DFT results

r²SCAN predicts that Ni2Sc3 (R-3) has a Fermi-level density of states of 1.22 per eV per atom.
r2SCAN+U predicts that V3MgRb2F12 (C2/m) has a Fermi-level density of states of 0.27 per eV per atom.